Calculated properties

## Cr2Mn3Al (P4/mmm)
MACE-MPA-0 (machine-learned potential) results
V/N: 11.8 A^3/atom

## GaMgNO(100) (Pca2₁), slab thickness = 11.2 Å
r²SCAN results
ionization potential: 5.15 eV

## AuCs₂CuI₆ (I4/mmm)
vdW-DF2 results
remark: doubtful: it includes the strain energy of another functional's geometry
ΔE_f: -1.00 eV/atom

## Ca₄IrO₆ (R3̄c), Rh incorporated on the Ir sublattice (RhIr), substitution level 1/4
vdW-DF-C09 results
remark: doubtful: it includes the strain energy of another functional's geometry
ΔE_sub: -0.39 eV

## I₆Rb₂Ru (Fm3̄m)
GGA-PBEsol results
Voigt–Reuss–Hill shear modulus: 5.93 GPa
Hill-averaged Young's modulus: 15.67 GPa
C11: 19.37 GPa
C12: 12.24 GPa
C44: 8.35 GPa
max. atomic spin moment m_s: 1.174 μ_B

## MnRhNiAl (F-43m)
vdW-DF-cx results
remark: doubtful: it includes the strain energy of another functional's geometry
ΔE_f: -0.47 eV/atom

## Ge2Si (P21), (100) surface, 11.7 Å film, hydrogen-capped
HLE17 results
ionization potential: 6.33 eV

## A15 chromium metal
HSE results
N(E) within ~0.4 eV of E_F: 0.402 states/eV per atom